Computed values

| Formula | Case | Functional | Remark | Stable charge across the gap of amorphous In3GaZn2O8 [e] |
|---|---|---|---|---|
| O-vacancy defect near the interface of an amorphous Al2O3 film on amorphous In3GaZn2O8 | 1.2 Å deep in the a-Al2O3 layer measured from interface 1, bonded to 3 Al | DFT-HSE06 | one site in one model; shallow levels aren't counted; a lower structure may be missing | 2 |